PBE0-D3(BJ)//ωB97X-D3(BJ) run on gas-phase ligand-exchange reaction ZrCl4 + Zn(C2H5)2 → Zr(C2H5)Cl3 + Zn(C2H5)Cl (remark: not checked against measurements) finished: H(products) − H(reactants) at 298 K = 17.9 kJ/mol